Calculated properties

ordered HgTe0.375Se0.625 in No. 8 by r²SCAN+rVV10 → average volume per atom 30.4 Å³ per atom
AlRuCrHf in No. 216, +2.4% biaxial strain parallel to (111), zero out-of-plane strain by WC → largest on-site spin moment 2.844 μB
Cd3Hg3S2Se4 in P3m1 by DFT-PBEsol → average volume per atom 27.5 Å³ per atom
sodium lanthanum titanate (NaLaTi2O6) in No. 123, biaxial ε_∥ = -2%, (100) plane by DFT-PBEsol (remark: doubtful) → orientationally averaged effective hole mass (harmonic average) 1.199 m₀
CrZrSi4C6 in No. 25 by mTASK → magnetic moment per atom 0.16 Bohr magnetons per atom
Ag3Sn2 in C2/m by DFT-PBEsol → average volume per atom 21.0 Å³ per atom
Al3N2As in Cmc21 by HSE06+BSE → BSE refractive index at 589 nm 2.906
AlCu3Ni in No. 107 by DFT-PBEsol → near-Fermi-level density of states (DOS, window half-width ≈ 0.2 eV) 0.443 states/eV per atom
Ge2SnS2Te in No. 156 by PET-MAD-S 1.6 (machine-learned potential) → VRH shear modulus G 18.94 GPa, VRH-averaged elastic modulus E 46.42 GPa, C11 76.30 GPa, C12 23.13 GPa, C13 21.85 GPa, C33 22.10 GPa
Cu2HgSbS4 in No. 121 by DFT (LDA) → near-Fermi-level density of states (DOS, window half-width ≈ 0.2 eV) 0.409 states/eV per atom
InMg3Te4 in No. 65 by DFT-PBEsol → average volume per atom 26.8 Å³ per atom
CdInAsTe in R3m by DFT-PBEsol → lowest zone-center optical phonon frequency (negative if imaginary) 33.43 cm^-1
LiNbO3-type zinc metatitanate, uniaxial [0001] strain of +2.4% by DFT-HSE06 → calculated smallest valence-to-conduction band gap at the same k-point 4.669 eV, strain energy per atom 3.680 meV per atom, uniaxial stress (+ tensile, − compressive) 5.070 GPa; vs experiment: unstrained ZnTiO3 (R-3): band gap 3.1 eV
ordered Ga0.5Al0.5Se in No. 187, biaxial ε_∥ = -2%, (0001) plane by HSE06+D3 → a-axis lattice constant 3.674 Å, cell parameter along the c axis 16.73 Å, ρ 4.323 g cm⁻³, mean NN distance 2.428 Å, minimum first-shell distance around Al 2.423 Å, first-shell Al bond distance (max.) 2.573 Å
La4GePTe2 in No. 74, Imma atomic arrangement with 62% mixed pairs by DFT-PBEsol → polycrystalline P-wave velocity 4.216 km s⁻¹, v_t (polycrystal) 2.347 km s⁻¹, Debye temperature from elastic wave velocities 249.7 K
ZnHg2STe2 in No. 119 by DFT-PBEsol → lowest zone-center optical phonon frequency (negative if imaginary) 24.15 cm^-1
HgPbBaO2Br2 in No. 8 by DFT-r2SCAN → bulk modulus 34 GPa
IrGe4 in No. 152, +2% strain along the [11-20] axis, no transverse cell relaxation by SevenNet-l3i5 (machine-learned potential) → strain energy per atom 2.821 meV per atom, uniaxial stress (+ tensile, − compressive) 2.458 GPa
Hf5Al15La3O37 in No. 9 by MACE-MPA-0 (machine-learned potential) → bulk modulus 126 GPa
SnHg5Se4Te2 in No. 25 by DFT-r2SCAN → ΔH_f 0.02 eV per atom
SnMo2S3Se3 in P3m1 by HSE12 → near-Fermi-level density of states (DOS, window half-width ≈ 0.2 eV) 0.061 states/eV per atom
Mo4Ti3 in No. 139 by MS-PBEl → near-Fermi-level density of states (DOS, window half-width ≈ 0.2 eV) 1.026 states/eV per atom
Sn3S2Se4 in No. 164, P-3m1 atomic arrangement with 17% mixed pairs by SCAN → calculated smallest valence-to-conduction band gap at the same k-point 1.299 eV
AuLa in No. 194, same cell size and shape as LaPt by DFT-HSE06 → near-Fermi-level density of states (DOS, window half-width ≈ 0.2 eV) 1.024 states/eV per atom, average electron speed at the Fermi level 3.045 10⁵ m/s